HgZn8 (I4/mmm) by MACE-MPA-0 (machine-learned potential) -> softest optical mode frequency at q = 0 (negative if unstable) 24.03 cm-1
Ca$_4$AsSeSCl (I-4m2) by r2SCAN -> softest optical mode frequency at q = 0 (negative if unstable) 94.60 cm-1, orientationally averaged electronic relative permittivity ε$_r$,∞ 5.253, direction-averaged n(0) 2.292